Calculated properties

| formula | method | remark | result |
|---|---|---|---|
| MgRh on 3C-SiC(110) | r2SCAN with HSE06 band edges | this method failed its lab check | Schottky barrier height for electrons 0.68 eV; Schottky barrier height for holes 1.54 eV |
| Ru(101̄1) with a t-HfO₂(001) (distorted by relaxation) overlayer | r2SCAN+rVV10 | this method missed its lab check | out-of-plane static dielectric constant of the film 16.2 |
| Mg₂V₂O₇(001) with a ZnTe(110) overlayer | r2SCAN+rVV10 | - | work of separation 0.29 J/m²; shortest interfacial contact distance 2.01 Å; interface dipole barrier 0.66 eV |
| Sn(100)/orthorhombic perovskite-type LaInO₃(100) stack | r2SCAN+rVV10 with HSE06 band edges | - | Schottky barrier height for electrons 1.35 eV |